Computed values

Li₆ZnO₄ in P4₂/nmc; r2SCAN meta-GGA; size of the O NMR quadrupolar coupling CQ 2.14 MHz; maximum oxygen nuclear quadrupole resonance (NQR) frequency 0.639 MHz
Ag2MnSnSe4 in Pmn21; r2SCAN+rVV10 shifted to the HSE06 gap; index of refraction along a at a wavelength of 589 nm 2.58; n (E ∥ b, λ = 589 nm) 2.76; real part of the refractive index for E ∥ c at 589 nm 2.97
LiNpCl₆ in C2/m; r2SCAN+rVV10; ΔE_hull 22 meV atom⁻¹; atomization energy per atom 3.71 eV atom⁻¹; density 3.68 g/cc; SOC-corrected formation energy -1.927 eV atom⁻¹
Hf(HPO₃)₂ in P3̄m1; r2SCAN+rVV10; size of the H NMR quadrupolar coupling CQ 0.120 MHz; maximum hydrogen nuclear quadrupole resonance (NQR) frequency 0.090 MHz; zz component of the P electric-field-gradient tensor in its principal axis system -3.12 ×10²¹ V/m²; EFG asymmetry (P) 0.00; zz component of the O electric-field-gradient tensor in its principal axis system 8.93 ×10²¹ V/m²; EFG asymmetry (O) 0.07
Ti8FeAg3 in P4/mmm; r2SCAN meta-GGA; L* 82; CIE a* -1; CIE b* 2; CIELAB chroma C* 2
AuSb₃ in Cmmm; r2SCAN+rVV10; hyperbolic bandwidth 0.00 eV; average interband dielectric loss factor ε″ over the 800–2500 nm band 70
Ta₄CoB in P4/mcc; r2SCAN meta-GGA; 450 nm reflectance 53 %; 550 nm reflectance 55 %; 633 nm reflectance 60 %; 650 nm reflectance 60 %
MgIr₄Ga₃ in P4/mmm; r2SCAN meta-GGA; formation energy from the elements -0.53 eV atom⁻¹
Tl2Sn(PO4)2 in P-3; HSE06 hybrid DFT; theoretical band gap 4.97 eV
La2MnPd4Ge3 in P-4m2; r2SCAN meta-GGA; ρ × λ (worst axis) 61.6 ×10⁻¹⁶ Ω m²
RbCr2HfO8 in C2/m; r2SCAN+U; n(O 2p) per atom summed over filled states 4.7; centre of gravity of the occupied O 2p states with respect to the Fermi energy -4.51 eV
Na₃Mn₂NpSe₆ in C2/m; r2SCAN meta-GGA; zz component of the Mn electric-field-gradient tensor in its principal axis system 0.63 ×10²¹ V/m²; EFG asymmetry (Mn) 0.12; size of the Mn NMR quadrupolar coupling CQ 5.00 MHz; maximum manganese nuclear quadrupole resonance (NQR) frequency 1.50 MHz
K₃TlCl₄ in I4/mmm; r2SCAN shifted to the HSE06 gap with spin–orbit coupling; photon energy hν at the 1 per micron onset of direct absorption 3.77 eV; theoretical absorption onset relative to the band gap 0.00 eV; photon energy hν at the 10 per micron onset of direct absorption 4.61 eV; direct absorption coefficient at 589 nm 0.00 per μm; ideal PCE at 0.5 μm absorber thickness (direct transitions only) 0.3 %
AgTi₂Se₄ in P2/m; r2SCAN meta-GGA; shear modulus 24.3 GPa; elastic modulus (E) 63.5 GPa; Poisson coefficient 0.30; density 5.62 g/cc; modulus of hydrostatic compression 52.4 GPa; A^U 1.2
SrMg6Ag6 in Immm; r2SCAN meta-GGA; ρ × λ (worst axis) 16.2 ×10⁻¹⁶ Ω m²
PtRh2S4 in Fd-3m; r2SCAN meta-GGA; density of states at the Fermi energy including spin-orbit interaction 0.48 per eV per atom; spin-orbit-corrected cohesive energy E_coh 4.43 eV atom⁻¹